## LaAg8Zn4 (space group C2/m)
r2SCAN+D3(BJ)+SOC results
mean density of states in a window of roughly ±0.4 eV centred on E_F: 0.393 states/eV per atom

## B20 PtAl
DFT-HSE06 results
remark: doubtful
mean density of states in a window of roughly ±0.4 eV centred on E_F: 0.159 states/eV per atom

## orthorhombic CaCoGa4 (space group Cmcm), Ge_Ga defect (4-fold site), 3.12% Ge-doped
DFT-r2SCAN results
mean density of states in a window of roughly ±0.4 eV centred on E_F: 0.475 states/eV per atom

## trigonal ordered PtSe1.8Te0.2 (space group P3m1), neutral Te_i defect, 45 atoms/cell
r2SCAN+D3(BJ) results
mean density of states in a window of roughly ±0.4 eV centred on E_F: 0.248 states/eV per atom

## hexagonal Sc3Si5 (space group P-62m)
DFT-r2SCAN results
mean density of states in a window of roughly ±0.4 eV centred on E_F: 0.334 states/eV per atom

## NdGa6 (space group P4/nbm), Lu substituting for Nd, 1 in 4
DFT-PBEsol results
mean density of states in a window of roughly ±0.4 eV centred on E_F: 0.857 states/eV per atom
spin polarization around the Fermi energy: 69.90 %
total spin magnetic moment of the cell: 10.27 Bohr magnetons
largest on-site spin moment: 3.268 Bohr magnetons

## orthorhombic CaZr2Ir2 (space group Fmmm)
DFT (LDA) results
mean density of states in a window of roughly ±0.4 eV centred on E_F: 0.638 states/eV per atom

## monoclinic Ta2WMo2Si3 (space group C2/c)
r2SCAN+SOC results
mean density of states in a window of roughly ±0.4 eV centred on E_F: 0.464 states/eV per atom